Calculations on tetrakis(dimethylamido)hafnium adsorbed on a full inhibitor layer of butanoic acid (bound by nPrCOOH + OH* → C4H7O2* + H2O; 5.0 per nm²), less one molecule per cell, on amorphous HfO2 surface with an OH density of 6.7 nm⁻² (1.19 nm² cell) with transition-state theory on ωB97M-V//r2SCAN+rVV10 (remark: not checked against measurements; one patch of a glass that a learned potential made; with estimated vibrations) yield an Arrhenius activation energy E_a,des for desorption of the intact molecule, T = 250 °C of 0.89 eV, a log10 of the molecular desorption rate constant in s⁻¹ at 150 °C of 8.5, a log10 of the molecular desorption rate constant in s⁻¹ at 250 °C of 10.6 and a log10 of the molecular desorption rate constant in s⁻¹ at 350 °C of 11.9. Calculations on HfCl4 adsorbed on a full inhibitor layer of octylphosphonic acid (bound by OctPO3H2 + OH* → PC8H18O3* + H2O; 4.1 per nm²) on amorphous SiO2 surface with an OH density of 4.1 nm⁻² (1.45 nm² cell) with transition-state theory on optB88-vdW//r2SCAN+rVV10 (remark: not checked against measurements; one patch of a glass that a learned potential made; the slab has a lower form; with estimated vibrations) yield an Arrhenius activation energy E_a,des for desorption of the intact molecule, T = 250 °C of 0.52 eV, a log10 of the molecular desorption rate constant in s⁻¹ at 150 °C of 10.2, a log10 of the molecular desorption rate constant in s⁻¹ at 250 °C of 11.4 and a log10 of the molecular desorption rate constant in s⁻¹ at 350 °C of 12.2. With transition-state theory on optB88-vdW//r2SCAN+rVV10, we obtain for tetraisopropoxohafnium adsorbed on a full inhibitor layer of aniline (bound by aniline → C6H6N* + ½ H2; 2.7 per nm²), less one molecule per cell, on clean W(110) (1.48 nm² cell) (remark: not checked against measurements; with estimated vibrations) an Arrhenius activation energy E_a,des for desorption of the intact molecule, T = 250 °C of 1.43 eV, a log10 of the molecular desorption rate constant in s⁻¹ at 150 °C of 5.6, a log10 of the molecular desorption rate constant in s⁻¹ at 250 °C of 8.8 and a log10 of the molecular desorption rate constant in s⁻¹ at 350 °C of 11.0. With transition-state theory on r2SCAN+rVV10, we obtain for H2O adsorbed on a full inhibitor layer of trimethoxy(propyl)silane (bound by Si(nPr)(OMe)3 → SiC5H13O2* + CH3O*; 1.7 per nm²) on clean TiN(100) surface (1.78 nm² cell) (remark: this method missed its lab check on layers' densities and losses) an Arrhenius activation energy E_a,des for desorption of the intact molecule, T = 250 °C of 0.61 eV, a log10 of the pre-exponential factor for molecular desorption in s⁻¹ at 250 °C of 16.8, a log10 of the molecular desorption rate constant in s⁻¹ at 150 °C of 9.5, a log10 of the molecular desorption rate constant in s⁻¹ at 250 °C of 10.9, a log10 of the molecular desorption rate constant in s⁻¹ at 350 °C of 11.9 and a log10 of the molecular desorption rate constant in s⁻¹ at 450 °C of 12.5. With transition-state theory on rev-vdW-DF2//r2SCAN+rVV10, we obtain for tricarbonyl(trimethylenemethane)ruthenium adsorbed on a full inhibitor layer of CF3C2H4SH (bound by CF3C2H4SH → C3H4SF3* + ½ H2; 5.7 per nm²), less one molecule per cell, on clean Ru(0001) (1.57 nm² cell) (remark: not checked against measurements; the reference layer relaxed to a lower form; with estimated vibrations) an Arrhenius activation energy E_a,des for desorption of the intact molecule, T = 250 °C of 0.47 eV, a log10 of the molecular desorption rate constant in s⁻¹ at 150 °C of 11.9 and a log10 of the molecular desorption rate constant in s⁻¹ at 250 °C of 13.0.